DFT results

1. CdSb6S8I4 (space group P-1, triclinic), neutral antimony vacancy (V_Sb) (site 3 of 3), 38-atom host supercell: HSE06 (remark: doubtful: this method may have relaxed the cell to another structure than the given one) computed largest energy gap near the Fermi level 1.143 eV, computed occupied-unoccupied gap 0.000 eV
2. Mg2SiO4 (magnesium orthosilicate) (space group Cmc21, orthorhombic): HSE06 computed largest energy gap near the Fermi level 6.752 eV, computed occupied-unoccupied gap 6.752 eV [experiment: Mg2SiO4 (forsterite, Pnma): band gap 8.8 eV (298 K, approximate value)]